Calculated properties

We ran HSE06 hybrid DFT on Sn on In's site next to a vacancy of O in InGaZnO4 in P2/m (with its cations ordered, on the In site with 6 O neighbours at a mean 2.19 Å and the O site with 1 Ga + 3 In neighbours at a mean 2.15 Å, net spin 0 μB at charge +3 and 1 μB at charge +2, in a metastable form at charge +2) (remark: one charge is never the lowest (negative U); the pair isn't bound at some charges; one vibration describes it poorly; such barriers missed their lab check, and real ones can be far lower) and found that its classical capture barrier from the configuration-coordinate curves (hole capture at charge +2) is 0.86 eV.

We ran r2SCAN meta-GGA on Au$_{2}$InGa$_{2}$ in No. 194 (remark: not checked against measurements) and found that its share of the Fermi surface area (open sheets) is 100 %.

When the gas-phase ion-pair formation e⁻ + AlH2(OSiH3) → AlH(OSiH3)⁺ + H⁻ + e⁻ is calculated with CCSD(T)//ωB97X-D3(BJ) (remark: not checked against measurements), the thermochemical threshold energy at 0 K is 9.84 eV.

When tricarbonyl(trimethylenemethane)ruthenium adsorbed on a full inhibitor layer of ethanol (bound by EtOH → C2H5O* + ½ H2; 6.7 per nm²), less one molecule per cell, on pristine W(110) (1.48 nm² cell) is calculated with r2SCAN+rVV10 (remark: not checked against measurements; it binds more strongly between the inhibitors; the reference layer relaxed to a lower form), the molecular adsorption energy (negative if bound) is -0.42 eV.